Calculated properties

We ran DFT (r2SCAN) on CrV7 (space group I4/mmm) (under biaxial strain of +1.5% in the (001) plane) (remark: without LO-TO splitting) and found that its highest-frequency Γ mode without LO–TO splitting is 282 1/cm.